DFT results

Ge(100)-(2×1):H with one H per dimer atom, etch step (*Ge)2(*GeH)Ge• + SF4(g) → (*Ge)2(*GeH)GeF + SF3(g) (the dangling bond taking F from SF4), 1.28 nm² cell by RPBE//r²SCAN+rVV10 (remark: not checked against measurements; a structure isn't fully relaxed) => ΣE(isolated products) − ΣE(isolated reactants) -0.82 eV, desorption energy E<sub>des</sub> of the volatile product -0.46 eV
reaction Al(C2H5)2(dmap)* → Al(C2H5)2* + dmap* on Al/Cu-terminated η2-CuAl(001) (axes b < c < a), dmap: 1-dimethylamino-2-propoxide by optB88-vdW//rev-vdW-DF2 (remark: this method puts whole depositions too far uphill) => energy change of the surface reaction, each species adsorbed on its own 0.35 eV
the reaction AlH(N(CH3)2)2* → Al(N(CH3)2)2* + H* on Al-terminated Ni2Al3(10-11) by r²SCAN+rVV10//rev-vdW-DF2 (remark: this method puts whole depositions too far uphill) => energy change of the surface reaction, each species adsorbed on its own 0.30 eV
dissociation of adsorbed cyclo[C(CH<sub>3</sub>)CHCCHCH] into adsorbed cyclo[C(CH<sub>2</sub>)CHCCHCH] and adsorbed H on the Al-terminated D023 ZrAl<sub>3</sub>(110) slab by rev-vdW-DF2 (remark: not checked against measurements) => energy change of the surface reaction, each species adsorbed on its own 0.25 eV
breakdown of surface-bound SiH<sub>3</sub>SiHSiH<sub>3</sub> to adsorbed SiH<sub>3</sub>SiH and SiH<sub>3</sub> fragments on (010)-oriented ScSi (Sc/Si surface termination, unit cell edges c < a < b) by r²SCAN+rVV10//rev-vdW-DF2 (remark: not checked against measurements) => energy change of the surface reaction, each species adsorbed on its own -0.61 eV
the reaction Ir(EtCp)(chd)* → Ir(cyclo[CH2CHCHCHCHCH])(EtCp)* + H* on Ir(100), chd: 1,3-cyclohexadiene by optB88-vdW//rev-vdW-DF2 (remark: this method puts whole depositions too far uphill; an adsorbed state has a lower form, perhaps behind a barrier; an adsorbate's ring lies on the surface, and has nearly left its metal) => energy change of the surface reaction, each species adsorbed on its own -3.71 eV
bare Co(0001), reaction SiH3(NiPr2) → SiH3* + NiPr2* (dissociative adsorption), 0.84 nm² cell by rev-vdW-DF2//r²SCAN+rVV10 (remark: not checked against measurements; crowded by its periodic images) => reaction energy with the separated reactants as the zero of energy, to the product -1.91 eV
otherwise bare AlN(10-10), reaction NH2* + H* → NH* + H2(g) (elimination from an adsorbed fragment; the group's H leaves with the other site's H) at two bonded surface atoms (Al-NH2 and N-H), 1.23 nm² cell by rev-vdW-DF2//r²SCAN+rVV10 (remark: not checked against measurements; other bonds change too; the initial surface has a lower form; the path's product lies well above the lowest; the surface rearranged as it relaxed) => ΔE to the non-interacting products (reaction energy) 4.21 eV, energy change of reaction up to the adsorbed products 4.11 eV
SiH<sub>3</sub>Cl* scission to SiH<sub>2</sub>Cl* + H* on Si-terminated RhSi (011) (MnP structure type, axis convention b < a < c) precovered by 8.8 Cl nm⁻², 1.58 nm² cell by optB88-vdW//rev-vdW-DF2 (remark: not checked against measurements; the layer rearranges into a higher form than its reference, and a lower one may exist; an adsorbed state may be short-lived) => energy change of the surface reaction, each species adsorbed on its own -0.50 eV
Si<sub>3</sub>H<sub>8</sub>* → SiH<sub>3</sub>SiH<sub>2</sub>SiH<sub>2</sub>* + H* step on Si-terminated CoSi<sub>2</sub>(111) at an N,N'-diisopropylacetamidinate (iPr-amd) precoverage of 1.3 nm⁻², 1.49 nm² cell, iPr-amd: N,N'-diisopropylacetamidinate by optB88-vdW//rev-vdW-DF2 (remark: not checked against measurements) => energy change of the surface reaction, each species adsorbed on its own -0.74 eV
the reaction SiCl3N(CH3)2* → N(CH3)2* + SiCl3* on Si-terminated ZrSi2(021) (axes c < a < b) by RPBE//rev-vdW-DF2 (remark: not checked against measurements) => energy change of the surface reaction, each species adsorbed on its own -0.81 eV
hydroxylated α-Al2O3(0001), with 15.3 bridging OH per nm², reaction O-H* + O-Co(C5H5)* → (O)2Co* + CpH (later ligand exchange; following O-H* + CoCp2 → O-Co(C5H5)* + CpH; the grafted Co is bonded to one O and two OH of the surface), 1.37 nm² cell by HSE06-D3(BJ)//r²SCAN+rVV10 (remark: not checked against measurements; its electronic state is in doubt; the initial surface has a lower form; the reference surface isn't in its lowest form; the surface rearranged as it relaxed) => reaction energy to separated products at the most favorable site found 1.28 eV